[DD-PBE0 on HSE06 geometries] zinc-blende GaAs (F-43m), As on Ga's site next to a vacancy of Ga, charge -2, spin 1/2, about Cs symmetry, nucleus: As with 3 Ga at 2.43 to 2.44 Å, 7.84 Å from the atom with the most spin (remark: rough, as it's sensitive to the k-mesh): quadrupole coupling eQVzz/h of ⁷⁵As = -30.7 MHz